Task: estimate the PET-OMat-S (machine-learned potential) result for HfNbVMoO8 (Pmmm).
Answer: volume 12 Å^3/atom